## CaNiPN (P4/nmm), (100) surface, 9.0 Å film
r2SCAN meta-GGA results
density of states N(E) averaged over approximately EF ± 0.2 eV: 0.427 states/eV per atom

## TiPt₂, (010)-oriented film, slab thickness of about 8 Å
v2-sregTM results
density of states N(E) averaged over approximately EF ± 0.2 eV: 1.089 states/eV per atom

## Ta₂N (ditantalum nitride) (P-31m)
r2SCAN meta-GGA results
density of states N(E) averaged over approximately EF ± 0.2 eV: 0.310 states/eV per atom

## ScTeSe (Cmcm), (010) surface, 14.5 Å thick
HSE06 hybrid DFT results
density of states N(E) averaged over approximately EF ± 0.2 eV: 0.713 states/eV per atom

## ScZrCoSi2 (C2/m), (001) surface, 8.2 Å film
DFT-LDA results
density of states N(E) averaged over approximately EF ± 0.2 eV: 1.004 states/eV per atom

## Hf3Zn2 (P4/mmm), (101) surface, 12.7 Å film
optPBE-vdW results
density of states N(E) averaged over approximately EF ± 0.2 eV: 0.861 states/eV per atom

## GdPtP, (11-20)-oriented film, slab thickness of about 10 Å
GGA-PBEsol results
density of states N(E) averaged over approximately EF ± 0.2 eV: 0.383 states/eV per atom
spin polarization near the Fermi level: -5.10 %
maximum local spin moment: 6.788 μB

## Sr₂Ca₂Zn₃ (R-3m), (0001) surface, 8.8 Å thick
GGA-PBEsol results
density of states N(E) averaged over approximately EF ± 0.2 eV: 0.808 states/eV per atom